Computed values

Formula, Symmetry, Functional, Result
CaRuRhP2, "I-4m2, tetragonal", GGA-PBEsol, elastic constant C33 175.3 GPa; elastic constant C44 79.46 GPa; isotropically averaged Drude plasma energy 3.851 eV; in-plane Drude plasma frequency 3.542 eV; unscreened plasma frequency along c 4.404 eV; direction-averaged ρλ 17.00 10⁻¹⁶ Ω m²
BiSeO, "I4/mmm, tetragonal", GGA-PBEsol, elastic constant C33 114.2 GPa; elastic constant C44 5.36 GPa; Poisson's ratio from the Hill-averaged bulk and shear moduli 0.381
CsGaCdBr6, P312, GGA-PBEsol, elastic constant C33 17.12 GPa; elastic constant C44 5.24 GPa; Poisson's ratio from the Hill-averaged bulk and shear moduli 0.338; polycrystalline P-wave velocity 2.347 km s⁻¹; transverse acoustic velocity v_T in polycrystalline form 1.162 km s⁻¹; Debye temperature (elastic) 117.0 K
Ti4C2GeAl, "P-6m2, hexagonal", GGA-PBEsol, elastic constant C33 295.8 GPa; elastic constant C44 125.7 GPa; Poisson's ratio from the Hill-averaged bulk and shear moduli 0.194; polycrystalline P-wave velocity 8.014 km s⁻¹; transverse acoustic velocity v_T in polycrystalline form 4.939 km s⁻¹; Debye temperature (elastic) 684.5 K
NaAgTe, "P63/mmc, hexagonal", GGA-PBEsol, elastic constant C33 20.54 GPa; elastic constant C44 9.11 GPa; Poisson's ratio from the Hill-averaged bulk and shear moduli 0.312; polycrystalline P-wave velocity 2.967 km s⁻¹; transverse acoustic velocity v_T in polycrystalline form 1.551 km s⁻¹; Debye temperature (elastic) 175.3 K
LaAu2Ag2, I4/mmm, GGA-PBEsol, elastic constant C33 153.8 GPa; elastic constant C44 31.78 GPa; isotropically averaged Drude plasma energy 4.769 eV; in-plane Drude plasma frequency 4.309 eV; unscreened plasma frequency along c 5.576 eV; direction-averaged ρλ 15.52 10⁻¹⁶ Ω m²
Hf4AgGaN2, P-6m2, GGA-PBEsol, elastic constant C33 270.8 GPa; elastic constant C44 67.15 GPa; Poisson's ratio from the Hill-averaged bulk and shear moduli 0.291; polycrystalline P-wave velocity 4.695 km s⁻¹; transverse acoustic velocity v_T in polycrystalline form 2.549 km s⁻¹; Debye temperature (elastic) 340.2 K
RbKLi2Se2, "P4mm, tetragonal", GAM, elastic constant C33 29.07 GPa; elastic constant C44 11.28 GPa; Poisson's ratio from the Hill-averaged bulk and shear moduli 0.244; polycrystalline P-wave velocity 3.530 km s⁻¹; transverse acoustic velocity v_T in polycrystalline form 2.054 km s⁻¹; Debye temperature (elastic) 225.3 K
BaSr2InO, "P4/mmm, tetragonal", GGA-PBEsol, elastic constant C33 73.50 GPa; elastic constant C44 28.02 GPa; isotropically averaged Drude plasma energy 2.881 eV; in-plane Drude plasma frequency 3.043 eV; unscreened plasma frequency along c 2.525 eV; direction-averaged ρλ 21.54 10⁻¹⁶ Ω m²
Zr6Zn2AlIn3, "I4mm, tetragonal", GGA-PBEsol, elastic constant C33 158.8 GPa; elastic constant C44 82.25 GPa; Poisson's ratio from the Hill-averaged bulk and shear moduli 0.290; polycrystalline P-wave velocity 4.896 km s⁻¹; transverse acoustic velocity v_T in polycrystalline form 2.662 km s⁻¹; Debye temperature (elastic) 327.5 K
ZrV2CuN, P4/mmm, GGA-PBEsol, elastic constant C33 416.3 GPa; elastic constant C44 56.67 GPa; Poisson's ratio from the Hill-averaged bulk and shear moduli 0.319; polycrystalline P-wave velocity 6.772 km s⁻¹; transverse acoustic velocity v_T in polycrystalline form 3.489 km s⁻¹; Debye temperature (elastic) 492.9 K
YScGa, "P4/nmm, tetragonal", GGA-PBEsol, elastic constant C33 97.31 GPa; elastic constant C44 26.69 GPa; isotropically averaged Drude plasma energy 2.403 eV; in-plane Drude plasma frequency 2.458 eV; unscreened plasma frequency along c 2.290 eV; direction-averaged ρλ 15.62 10⁻¹⁶ Ω m²